antiparallel bilayer of CdI$_{2}$-type ZnBr$_{2}$ on ZrS$_{2}$ with AbC BaC stacking, sites lettered from the bottom, anions in capitals, strained to a common lattice
functional: HSE06-D3(BJ) on r²SCAN+rVV10 geometries
remark: not checked against measurements; sensitive to the layer spacing, which this method didn't relax
energy relative to AbC AcB stacking: 11.91 meV per unit cell

ZrSSe/SnSe$_{2}$ stack with the upper layer slid 5/12 of the long diagonal away from AbC CbA stacking, ZrSSe uppermost in S-Zr-Se order from the bottom, sites lettered from the bottom, anions in capitals, strained to a common lattice, AbC AcB is at 1/3
functional: r²SCAN+rVV10
remark: not checked against measurements
energy relative to AbC AcB stacking: 5.51 meV per unit cell
interlayer spacing between the facing atomic planes: 3.199 Å
electrostatic potential step (vacuum above minus below): -110.5 mV

HfSSe/HfS$_{2}$ stack with the upper layer slid 5/12 of the long diagonal away from AbC CbA stacking, HfSSe uppermost in Se-Hf-S order from the bottom, sites lettered from the bottom, anions in capitals, strained to a common lattice, AbC AcB is at 1/3
functional: r²SCAN+rVV10
remark: not checked against measurements
energy relative to AbC AcB stacking: 7.21 meV per unit cell
interlayer spacing between the facing atomic planes: 3.196 Å
electrostatic potential step (vacuum above minus below): 64.6 mV

AbC CbA-stacked antiparallel heterobilayer of MgCl$_{2}$ (top) and SnS$_{2}$ (bottom), sites lettered from the bottom, anions in capitals, strained to a common lattice
functional: r²SCAN+rVV10
remark: not checked against measurements
energy relative to AbC AcB stacking: 53.26 meV per unit cell
interlayer spacing between the facing atomic planes: 3.739 Å
electrostatic potential step (vacuum above minus below): 33.2 mV